Simulation summary

* bare Ru(0001), reaction Ti(NMe2)4 → C8H23N4Ti* + H* (by C-H scission; Ti(NMe2)4 = tetrakis(dimethylamido)titanium) at a full inhibitor layer of acetylacetone (enol) (bound by Hacac → C5H7O2* + ½ H2; 2.5 per nm²), less one molecule per cell,, 1.57 nm² cell: r2SCAN+rVV10 reacting C-H distance at the transition state 1.70 Å, reacting H-Ru distance at the transition state 1.75 Å, reacting C-Ru distance at the transition state 2.57 Å
* clean W(110) surface, reaction Ru(EtCp)2 → C14H17Ru* + H* (by C-H scission; Ru(EtCp)2 = bis(ethylcyclopentadienyl)ruthenium) at a full inhibitor layer of aniline (bound by aniline → C6H6N* + ½ H2; 2.0 per nm²), surface cell area 1.48 nm²: r2SCAN+rVV10 reacting C-H distance at the transition state 1.37 Å, reacting H-W distance at the transition state 2.41 Å, reacting C-W distance at the transition state 2.35 Å